DFT results

r2SCAN predicts that BaRhSi in P213 has an E_f of -0.7 eV atom⁻¹.

r2SCAN gives Mo4GaTe4Se4 in F-43m ((001) in-plane biaxial strain of +1.5%, no out-of-plane cell relaxation) an average DOS within approximately ±0.4 eV of the Fermi level of 0.466 states/eV per atom, a DOS spin polarization near EF of -21.89 % and a largest local spin magnetic moment μ_spin of 0.234 Bohr magnetons.

PBEsol gives RuGaCl6 in R-3 (-1.5% biaxial strain in the (0001) plane) a magnetic moment of 0.1 μB/atom.

v2-sregTM gives Mn3AlTe6 in Pm (under 4.5 GPa) a magnetic moment of 0.9 μB/atom.

PBEsol predicts that Ga5N2P2As in Imm2 has a VRH shear modulus G of 60.01 GPa, a modulus of elasticity (Hill average) of 151.8 GPa, a ν_VRH of 0.265, a calculated Vickers hardness (empirical relation) of 9.062 GPa and a longitudinal sound velocity vl (polycrystalline) of 6.036 km/s.

r2SCAN+rVV10 predicts that Hf3PtS6Se2 in P3m1 has a hole effective mass (harmonic mean over directions) of 2.001 m0.

SevenNet-l3i5 (machine-learned potential) gives CoNi2Ge in P4/mmm an elastic stiffness coefficient c44 of 99.35 GPa, a ν_VRH of 0.331, a longitudinal sound velocity vl (polycrystalline) of 5.644 km/s, a transverse sound velocity vt of the polycrystalline aggregate of 2.838 km/s and a θD from the mean sound velocity of 422.2 K.

MS1 gives Fe2C in I4/mcm an average DOS within approximately ±0.2 eV of the Fermi level of 0.520 states/eV per atom, a DOS spin polarization near EF of -47.89 % and a largest local spin magnetic moment μ_spin of 2.112 Bohr magnetons.

PET-OMat-S (machine-learned potential) gives Co2Pt3Ni3 in Pm a VRH shear modulus G of 86.25 GPa, a modulus of elasticity (Hill average) of 224.6 GPa, a ν_VRH of 0.302, a longitudinal sound velocity vl (polycrystalline) of 4.614 km/s, a transverse sound velocity vt of the polycrystalline aggregate of 2.458 km/s and a θD from the mean sound velocity of 349.7 K.

PBEsol predicts that Na3LiSe4 in Amm2 (remark: doubtful) has an effective mass of electrons of 0.53 m0.

PBEsol gives Fe2CoNi5 in Pmmm an average DOS within approximately ±0.2 eV of the Fermi level of 0.667 states/eV per atom, a DOS spin polarization near EF of -54.31 % and a largest local spin magnetic moment μ_spin of 2.757 Bohr magnetons.

vdW-DF-C09 gives SrIr2Si2 in I4/mmm (-1.5% uniaxial strain parallel to [100]) an average DOS within approximately ±0.2 eV of the Fermi level of 0.283 states/eV per atom, a strain-induced change in total energy of 2.848 meV/atom and a uniaxial normal stress (compression negative) of -3.324 GPa.

HSE12s gives PdAuAg2 in P-3m1 a theoretical bandgap of 0.0 eV.

HSE06 gives MgZnS2 in P3m1 a theoretical bandgap of 3.6 eV.

r2SCAN predicts that Pd3Ni2 in C2/c (in the ferromagnetic phase) has an E_f of 0.0 eV atom⁻¹.

r2SCAN+D3(BJ) gives bromoform (CHBr3) in P63 (under 2 GPa) (remark: doubtful) a hole effective mass (harmonic mean over directions) of 2.473 m0.

r2SCAN predicts that CoPtNi2Al4 in P4mm has a bulk modulus of 183 GPa.

r2SCAN predicts that ZrRu5Si4 in P4/mmm has an average DOS within approximately ±0.2 eV of the Fermi level of 0.361 states/eV per atom.

MACE-MPA-0 (machine-learned potential) predicts that Fe2Pd8Co in C2/m has a bulk modulus of 164 GPa.

HSE06 gives CaMgZnSi2 in I-4m2 a V/N of 20 Å³ per atom.

HSE06 gives Zr4MoGe3 in I4/mcm an E_f of -0.8 eV atom⁻¹.

PET-OMat-S (machine-learned potential) gives CoAgSn6 in R-3 a bulk modulus of 49 GPa.

r2SCAN predicts that Co7Pt in Fm-3m ((001) biaxial strain, ε = +1%) has a V/N of 12 Å³ per atom.

r2SCAN predicts that ScCo2 in Fd-3m (in the ferromagnetic phase) has a magnetic moment of 0.7 μB/atom.